Calculated properties

## single Y adatom on a free-standing pristine 1T-TiS2 monolayer
rev-vdW-DF2 on r2SCAN+rVV10 geometries results
remark: the same calculation in r2SCAN+rVV10 missed its lab check
binding energy at the most stable site, relative to the free atom (positive = bound): 6.41 eV
energy of the transition state for crossing the sheet, with the free atom as zero: -3.23 eV

## single Ni atom on suspended single-layer 1H-WSe2 with one V_Se in the top face
rev-vdW-DF2 on r2SCAN+rVV10 geometries results
remark: the same calculation in r2SCAN+rVV10 missed its lab check
binding energy at the most stable site, relative to the free atom (positive = bound): 4.52 eV
energy at the global minimum site vs. adatom on the pristine sheet: -1.74 eV

## one Ti atom on free-standing monolayer 1H-WS2 with two neighbouring S vacancies in the upper face
rev-vdW-DF2 on r2SCAN+rVV10 geometries results
remark: the same calculation in r2SCAN+rVV10 missed its lab check
binding energy at the most stable site, relative to the free atom (positive = bound): 5.39 eV
energy of the transition state for crossing the sheet, with the free atom as zero: -1.51 eV
energy at the global minimum site vs. adatom on the pristine sheet: -3.23 eV
ΔETS for passing through the sheet (ref. adatom on pristine sheet): 0.66 eV

## single Au adatom on a free-standing pristine 1T-TiS2 monolayer
r2SCAN+rVV10 results
remark: this method missed its lab check
binding energy at the most stable site, relative to the free atom (positive = bound): 1.85 eV
energy of the transition state for crossing the sheet, with the free atom as zero: 0.18 eV
energy relative to bulk Au at its deepest site: 1.96 eV
E_f of the penetration transition state (μ_Au = bulk Au): 3.99 eV